formula  space group  functional  remark  result
ZrCu3S4  #215  DFT-PBEsol  -  volume 20.4 Å³ per atom
ordered AlP0.5Sb0.5  #8  DFT-r2SCAN  without LO-TO splitting  highest zone-center phonon 418 cm⁻¹